DFT results

At the r²SCAN+rVV10 level, the reaction Mo(NMe2)4 → Mo(NMe2)3* + NMe2* (Mo(NMe2)4 = tetrakis(dimethylamido)molybdenum) at a full inhibitor layer of acetylacetone (enol) (bound by Hacac → C5H7O2* + ½ H2; 3.3 per nm²), less one molecule per cell, on Mo (110), bare (1.54 nm² cell) (remark: not checked against measurements; a product has no bond to the surface, and might desorb) shows an adsorbed-product state energy with respect to the isolated reactants of -0.12 eV.
At the HSE06-D3(BJ)//r²SCAN+rVV10 level, the etch step *OH + *OH → *O + H2O(g) (H2O forming from OH and a neighbouring OH; once the site has reacted with 2 HCl) on bare amorphous HfO2 (1.19 nm² cell) (remark: not checked against measurements; one patch of a glass that a learned potential made; the initial surface may have a lower form) shows a net reaction energy after product desorption of 2.07 eV and a reaction energy with the products still adsorbed of 0.92 eV.
At the HSE06-D3(BJ)//r²SCAN+rVV10 level, the reaction SiHSiH3(g) + H* → SiH2(SiH3)* (insertion in a surface bond) at a surface Si atom that is rebonded to a step on H-covered Si(001)-2×1 with rebonded SB steps (4.73 nm² cell) (remark: not checked against measurements; a structure isn't fully relaxed) shows a reaction energy ΔE, separated reactants → product of -3.19 eV.
According to RPBE//rev-vdW-DF2, the reaction Ti(N(CH3)2)3* → Ti(N(CH3)2)2* + N(CH3)2* on Si-terminated C49-TiSi2(021) (axes a < c < b) (remark: this method puts whole depositions too far uphill) has an energy of reaction with all species adsorbed separately of -0.59 eV.
According to rev-vdW-DF2, the reaction Ru(dmpd)2* + H* → Ru(dmpd)* + Hdmpd* on Ru(10-11) (Hdmpd: 2,4-dimethyl-1,3-pentadiene, dmpd: 2,4-dimethylpentadienyl) (remark: this method puts whole depositions too far uphill) has an energy of reaction with all species adsorbed separately of -3.82 eV.
According to rev-vdW-DF2, the reaction SiClCH3* → SiCH3* + Cl* on Si-terminated tetragonal WSi2(112) (remark: not checked against measurements) has an energy of reaction with all species adsorbed separately of -0.27 eV.
At the optB88-vdW//rev-vdW-DF2 level, the reaction NbCl* + H* → Nb* + HCl* on Si-terminated NbSi2(10-12) (remark: this method puts whole depositions too far uphill; the surface itself rearranges) shows an energy of reaction with all species adsorbed separately of 2.44 eV.
At the r²SCAN+rVV10 level, the reaction C2H5* → H* + C2H4(g) (β-hydride elimination; the group's β H atom goes to a surface As atom that is bonded to its site) at the two atoms of one dimer (As-C2H5 and bare As) on otherwise clean GaAs(001)-c(4×4)β (the dimer is the middle one of its block, 1.28 nm² cell) (remark: not checked against measurements; other bonds change too) shows an energy of reaction to the separated products of 1.69 eV, a ΔEr to the adsorbed product state, prior to desorption of 1.54 eV and a product desorption energy of 0.16 eV.